With r²SCAN, we obtain for Ni on La's site in hexagonal La2O3 in P-3m1 (net spin 4 μB at charge +1 and 3 μB at charge 0) (remark: the same atoms are lower as another defect; the host also self-traps holes; from an extrapolated curve; such barriers missed their lab check, and real ones can be far lower) a classical hole capture barrier at charge 0 from the configuration coordinate diagram of 0.05 eV and a nonradiative hole capture barrier in the Marcus approximation, charge state 0 before capture of 0.06 eV. Calculations on Mg on the Si site in 3C-SiC (M$_{tot}$ = 1 μ_B at q = -1, M$_{tot}$ = 0 μ_B at q = -2) with HISS (remark: such barriers missed their lab check, and real ones can be far lower) yield a ΔE$_b$ for electron capture, q = -1 (classical, from potential energy curves along the configuration coordinate) of 0.20 eV, a non-radiative electron-capture barrier by Marcus theory, starting from charge state -1 of 0.24 eV and a nonradiative hole capture barrier in the Marcus approximation, charge state -2 before capture of 0.54 eV. With r²SCAN, we obtain for Co on Al's site in rhombohedral LaAlO3 in R-3c (net spin 3 μB at charge -1 and 2 μB at charge -2) (remark: such barriers missed their lab check, and real ones can be far lower) a ΔE$_b$ for electron capture, q = -1 (classical, from potential energy curves along the configuration coordinate) of 0.04 eV and a non-radiative electron-capture barrier by Marcus theory, starting from charge state -1 of 0.04 eV. Calculations on a defect pair of Y on the Hf site and an O vacancy in monoclinic HfO$_2$ in P2$_1$/c, monoclinic (3-fold Hf-coordinated O site, mean distance 2.08 Å, total magnetic moment 0 μB for q = +1 and 1 μB for q = 0, metastable configuration for q = 0) with HISS (remark: such barriers missed their lab check, and real ones can be far lower) yield a ΔE$_b$ for electron capture, q = +1 (classical, from potential energy curves along the configuration coordinate) of 0.08 eV and a non-radiative electron-capture barrier by Marcus theory, starting from charge state +1 of 0.07 eV. Calculations on Ti on the Ga site in 3C-GaP (M$_{tot}$ = 0 μ_B at q = +1, M$_{tot}$ = 1 μ_B at q = 0) with HISS (remark: such barriers missed their lab check, and real ones can be far lower) yield a classical hole capture barrier at charge 0 from the configuration coordinate diagram of 0.06 eV and a nonradiative hole capture barrier in the Marcus approximation, charge state 0 before capture of 0.06 eV. Calculations on Au on Ti's site in rutile TiO2 in P42/mnm (net spin 1 μB at charge 0 and 0 μB at charge -1, in a metastable form at charge 0 and -1) with HISS (remark: one charge is never the lowest (negative U); depends on the cell's size; a lower state was found; such barriers missed their lab check, and real ones can be far lower) yield a ΔE$_b$ for electron capture, q = 0 (classical, from potential energy curves along the configuration coordinate) of 0.33 eV and a non-radiative electron-capture barrier by Marcus theory, starting from charge state 0 of 0.26 eV. Calculations on Na on the Ga site in ZB GaAs (M$_{tot}$ = 0 μ_B at q = 0, M$_{tot}$ = 1 μ_B at q = -1) with HSE06 (remark: the spin is unsure; may be a broken-symmetry spin state; from an extrapolated curve; such barriers missed their lab check, and real ones can be far lower) yield a classical hole capture barrier at charge -1 from the configuration coordinate diagram of 0.00 eV and a nonradiative hole capture barrier in the Marcus approximation, charge state -1 before capture of 0.00 eV. With r²SCAN, we obtain for Ta on the Al site in wurtzite AlN (M$_{tot}$ = 1 μ_B at q = +1, M$_{tot}$ = 2 μ_B at q = 0) (remark: the carrier changes its orbital on the way; such barriers missed their lab check, and real ones can be far lower) a ΔE$_b$ for electron capture, q = +1 (classical, from potential energy curves along the configuration coordinate) of 0.18 eV and a non-radiative electron-capture barrier by Marcus theory, starting from charge state +1 of 0.15 eV.